Computed values

formula  case  theory  remark  apparent Hall density at T = 295 K based on the magnitude of the average R$_{H}$ [×10²² cm⁻³]  Hall mobility μ$_{H}$ at 295 K per nanometer of mean free path [cm²/(V s)]
antiperovskite PbSc$_{3}$B  at the r2SCAN equilibrium geometry  HSE06 + Boltzmann transport with a constant mean free path  the same calculation in r2SCAN missed its lab check; the mean Hall coefficient's sign depends on the scattering that is assumed  3.58  0.183